DFT results

crystal & space group & case & method & E$_{C}$ − E$_{D}$ (HSE06) [eV] & deepest defect level from the nearest band edge (HSE06) [eV] \\
\hline
InAl$_{2}$N$_{3}$ & Cmc2$_{1}$, no. 36 & F-for-N substitution (FN) & the study of a defect in HSE06 (with r²SCAN's lattice and size correction) & 1.09 & 1.09 \\